DFT results

* sinoite (Si2N2O), V_O–V_O pair, charge -1, spin 1/2, about Cs symmetry: PBEsol on HSE06 geometries net unpaired spin on all nitrogen atoms combined 0.27 electrons, net unpaired spin on all oxygen atoms combined 0.03 electrons, net unpaired spin on all silicon atoms combined 0.70 electrons